crystal  space group  case  functional  result  lab value
Ag2O  P42/nnm  neutral O vacancy, under +1.5% of biaxial strain in the (001) plane, 24-atom cell  PBE0  theoretical widest gap near the Fermi level 2.677 eV; theoretical gap between filled and empty levels 2.677 eV  undoped Ag2O (Pn-3m): band gap 1.2 eV (300 K)
MnFe2Co4Ni5  Pmmm  -  DFT-PBE  density of states within about 0.4 eV of the Fermi level 1.004 states/eV per atom; spin polarisation near the Fermi level -17.27 %; largest spin moment on one atom 2.722 μB  -
InGa2B2P5  No. 119  (100) surface, film thickness 7.2 Å  LAK  work function 4.9 eV  -
InTe  Fm-3m  (001) surface, 9.2 Å film  PET-OMAD-S (machine-learned potential)  surface energy 0.2 J/m²  -